r2SCAN meta-GGA run on MgScRhPt (P4_2/mmc) finished: N(E) within ~0.4 eV of EF = 0.284 states/eV per atom
DFT (PBEsol) run on LaPbBi2 (P4/mmm) finished: lowest zone-center optical phonon frequency (negative if imaginary) = 61.69 1/cm
PET-OMat-S+D3(BJ) (machine-learned potential) run on BiAlCl6 (R-3) finished: formation energy from the elements = -1.49 eV per atom
optB88-vdW run on NaF5 (I4_1/amd) finished: V/N = 13.2 Å3/atom
BEEF-vdW run on Mg2Sc2Pd3Pt9 (Cm), 33% unlike-species pairs, Cm ordering finished: calculated band gap = 0.00 eV
r2SCAN+SOC run on Ni2FeAl (Fm-3m) finished: calculated band gap = 0.00 eV
r2SCAN+D3(BJ) run on In7GaTe3Se5 (P3m1), at 3 GPa finished: V/N = 28.7 Å3/atom
r2SCAN meta-GGA run on TlC4O2F2 (P-1), +0.75% uniaxial strain along [010] (remark: doubtful) finished: harmonic mean of the directional hole effective masses = 2.774 mₑ
DFT (PBEsol) run on Ba3Sc4O9 (R-3) finished: V/N = 14.2 Å3/atom
DFT (PBEsol) run on AgInSeTe (R3m) finished: V/N = 30.3 Å3/atom
r2SCAN meta-GGA run on Ni2CuSn (Fm-3m), uniaxial strain ε = +0.75% along [001] finished: ρ_calc = 9.582 g/cc, mean nearest-neighbour distance = 2.565 angstrom, shortest Cu–neighbor distance in the first coordination shell = 2.565 angstrom, longest Cu–neighbour distance in the first coordination sphere = 2.565 angstrom, average lateral strain = -0.365 %
AM05 run on W2MnPtNi2 (P4mm) finished: magnetic moment per atom = 0.00 μ_B/atom
r2SCAN meta-GGA run on V3Si4Ge2 (C2) finished: V/N = 13.1 Å3/atom
PBEsol+DMFT run on Cr3Al2C2 (Cmmm) (remark: not the ground state) finished: highest long-lived on-site d-electron moment in the paramagnetic (PM) phase = 1.972 μB, maximum instantaneous local moment of a d shell = 2.651 μB
HSE06 hybrid DFT run on NiMn2TiO6 (R3) finished: harmonic mean of the directional hole effective masses = 1.495 mₑ, maximum site-projected spin moment = 4.309 μB
PET-OMat-S (machine-learned potential) run on SrPdTl (P-62m) finished: stiffness matrix element C44 = 26.30 GPa, Hill-averaged Poisson ratio = 0.307, longitudinal wave speed cL in a polycrystal = 2.942 km s⁻¹, transverse acoustic velocity vT in polycrystalline form = 1.552 km s⁻¹, Debye characteristic temperature from elastic data = 173.8 K